DFT results

crystal; symmetry; case; functional; result
hexagonal Mo3As5; No. 187; -; r²SCAN+rVV10; average volume per atom 18 Å³/atom
ZnMn3O4; I-42m; transition: Néel; HSE06 fit to orders; Curie-Weiss temperature from HSE06 energy mapping -865 K
rhombohedral DyZr3N2; No. 166; -; DFT (r2SCAN); average volume per atom 17 Å³/atom
Nb3Al3C; Fd-3m; -; DFT (r2SCAN); "modulus of rigidity (G) 120 GPa; tensile modulus 296 GPa"
orthorhombic MoCuSi2; No. 71; -; DFT (r2SCAN); average volume per atom 13 Å³/atom
orthorhombic Ti2Mn2FeAl; No. 63; (101) surface plane; DFT (r2SCAN); surface energy γ 2.0 J/m^2
tetragonal LaBiZnO4; No. 129; -; r²SCAN+rVV10; ΔHf -2.2 eV per atom
VCu2Zn; Pmmm; -; DFT (r2SCAN); average volume per atom 12 Å³/atom
triclinic Sn2WO7; No. 2; -; r²SCAN+rVV10; average volume per atom 12 Å³/atom
CaSc5V3; P4/nmm; -; DFT (r2SCAN); "maximum magnetic moment on an individual atom 1.86 μ_B; μ0M 0.00 T; absolute DOS spin polarization at EF 0.00 %"
orthorhombic Y5C3As; No. 55; -; DFT (r2SCAN); ΔHf -0.7 eV per atom
hexagonal CoGa2Al6; No. 189; -; DFT (r2SCAN); "density 4.25 g/cm³; energy above the lowest-energy combination of other phases 54 meV atom⁻¹; energy of cohesion 3.67 eV per atom; density of states at the Fermi energy 0.26 per eV per atom"